Calculated properties

monoclinic GeSi12Sn3 (Cm), neutral Sn-on-Si antisite (site 11 of 12), supercell size: 32 atoms, reference: pure elements by PET-OMat-S (machine-learned potential) => formation enthalpy 0.11 eV
orthorhombic AlGaN3Sc (Cmc21), neutral Sc interstitial, supercell size: 24 atoms, reference: pure elements by TPSS (remark: doubtful: it includes the strain energy of another functional's geometry) => formation enthalpy 4.47 eV
monoclinic Al4B3GaN8 (Cm), neutral vacant Al site (site 3 of 4), supercell size: 48 atoms, reference: pure elements by r²SCAN+D3(BJ)-ATM => formation enthalpy 8.73 eV
ScAgGa (P-6m2), neutral H interstitial, 36-atom cell, from the pure elements by DFT-LDA (remark: doubtful: it includes the strain energy of another functional's geometry) => formation enthalpy -0.26 eV